Hf5TaC6, (010) film, approximately 15 Å thick, {110} in cubic notation, with silicon replacing the outermost carbon by HSE06 hybrid DFT -> density of states within about 0.2 eV of the Fermi energy 0.258 states/eV per atom
BaSc2As2 (I4/mmm) by DFT (PBEsol) -> density of states within about 0.2 eV of the Fermi energy 0.998 states/eV per atom, isotropic shear modulus μ (Hill approximation) 24.79 GPa, polycrystalline Young's modulus (Hill) 62.84 GPa, C11 91.27 GPa, C12 29.87 GPa, C13 26.42 GPa
SrCaAuAg (F-43m, no. 216) by rVV10 -> density of states within about 0.2 eV of the Fermi energy 0.689 states/eV per atom, average v_F 6.222 10⁵ m/s
BaSr2In3 (P4/mmm, no. 123) by HSE12s -> density of states within about 0.2 eV of the Fermi energy 0.571 states/eV per atom
NbCu2 (P6/mmm, no. 191) by r2SCAN+SOC -> density of states within about 0.2 eV of the Fermi energy 0.277 states/eV per atom, average v_F 5.791 10⁵ m/s
(001) LaZr8 surface (I4/mmm, no. 139), 9.0-Å-thick slab by DFT-LDA (remark: doubtful) -> density of states within about 0.2 eV of the Fermi energy 1.840 states/eV per atom
(010) Sr2ScZrO6 surface (P21/c, no. 14), 11.6-Å-thick slab by r2SCAN meta-GGA -> density of states within about 0.2 eV of the Fermi energy 0.974 states/eV per atom
TiWB2 (Pmc21, no. 26) by rev-vdW-DF2 -> density of states within about 0.2 eV of the Fermi energy 0.196 states/eV per atom
(100) Ag4Al surface (I4/m, no. 87), 9.5-Å-thick slab by DFT-LDA (remark: doubtful) -> density of states within about 0.2 eV of the Fermi energy 0.313 states/eV per atom
Ba2Au3 (R-3m, no. 166) by DFT-LDA -> density of states within about 0.2 eV of the Fermi energy 0.527 states/eV per atom
(10-11) WRh3 surface (P63/mmc, no. 194), 15.9-Å-thick slab by r2SCAN meta-GGA -> density of states within about 0.2 eV of the Fermi energy 0.876 states/eV per atom
CeAu4Zn2 (I4/mmm) by mBEEF -> density of states within about 0.2 eV of the Fermi energy 1.097 states/eV per atom, spin polarization near the Fermi level 63.00 %, highest spin moment of any atom 0.882 μ_B
(111) Ti3In surface (Pm-3m, no. 221), 11.9-Å-thick slab by PBEsol+SOC -> density of states within about 0.2 eV of the Fermi energy 1.588 states/eV per atom
Y3NiIn5, (10-10) film, ≈13-Å-thick layer with the outermost In substituted by Tl, indices in the ordered crystal's lattice basis by HSE06 hybrid DFT -> density of states within about 0.2 eV of the Fermi energy 0.379 states/eV per atom
YSc2Sb3 (I4/mmm, no. 139) by r2SCAN+SOC -> density of states within about 0.2 eV of the Fermi energy 0.136 states/eV per atom
(001) IrRh8 surface (I4/mmm, no. 139), 3.8-Å-thick slab by r2SCAN+D3(BJ)+SOC -> density of states within about 0.2 eV of the Fermi energy 2.041 states/eV per atom
(110) CaZnIn4 surface (Cmcm, no. 63), 13.0-Å-thick slab by DFT (PBEsol) (remark: doubtful) -> density of states within about 0.2 eV of the Fermi energy 0.400 states/eV per atom
(010) HfNbNiSi2 surface (C2/m, no. 12), 5.7-Å-thick slab by r2SCAN meta-GGA -> density of states within about 0.2 eV of the Fermi energy 0.786 states/eV per atom
Pd3Te, (110) film, roughly 14 Å in thickness, outermost Pd sites occupied by Pt by HSE06 hybrid DFT (remark: doubtful: the cells may differ in a second way, such as a distortion that only some of them made, so their differences needn't come from the stated change) -> density of states within about 0.2 eV of the Fermi energy 0.404 states/eV per atom
(100) RuIn3 surface (Pnma, no. 62), 3.6-Å-thick slab by HISS (remark: doubtful) -> density of states within about 0.2 eV of the Fermi energy 0.275 states/eV per atom
HfTi2Se6 (P-31m) by r2SCAN+D3(BJ) -> density of states within about 0.2 eV of the Fermi energy 0.127 states/eV per atom
Co2NiB (I-4), (100) surface, 8.4 Å film by DFT (PBEsol) -> density of states within about 0.2 eV of the Fermi energy 1.108 states/eV per atom, spin polarization near the Fermi level -55.23 %, highest spin moment of any atom 1.586 μ_B
(10-11) Ta3Mo4 surface (R-3m, no. 166), 11.4-Å-thick slab by HISS -> density of states within about 0.2 eV of the Fermi energy 0.494 states/eV per atom
(11-20) Zr2Pd3NiAl2 surface (P3m1, no. 156), 8.4-Å-thick slab by DFT (PBEsol) -> density of states within about 0.2 eV of the Fermi energy 0.691 states/eV per atom